Simulation summary

Calculations on Ca<sub>2</sub>Sb [I4/mmm] with PBE yield a mass per unit volume of 3.51 g/cc, a formation energy with respect to competing phases of -6 meV atom⁻¹, a cohesive energy E<sub>c</sub> of 3.06 eV atom⁻¹ and a DOS at the Fermi level of 0.20 per eV per atom. Experiment gives Ca2Sb (I4mm) a density of 3.65 g/cm³ (single crystal).